Ce in place of Zn at the 180° domain wall on (21-30) in wurtzite ZnO, an IDB* with a kink every 2½ cells, whose step moves those kinks, charge +2, one defect per 89 Å² of wall | HSE06 on r2SCAN+rVV10 geometries (remark: not checked against measurements) | domain-wall propagation barrier in the absence of the defect, at equal wall area 0.486 eV
the reaction Rh(PF3)* → Rh* + PF3* on Al/Rh-terminated RhAl(110) precovered with 11.9 Al per nm², 1.01 nm² cell | harmonic transition-state theory on r2SCAN+rVV10//rev-vdW-DF2 (remark: the same calculation in rev-vdW-DF2 missed its lab check on clean surfaces' barriers) | 200 °C forward rate constant, log10(k/s⁻¹) 3.8 | 300 °C forward rate constant, log10(k/s⁻¹) 5.5 | 400 °C forward rate constant, log10(k/s⁻¹) 6.7 | log₁₀(k_−1/s⁻¹), reverse step, per site with θ = 1 for each reacting adsorbate, T = 300 °C 9.8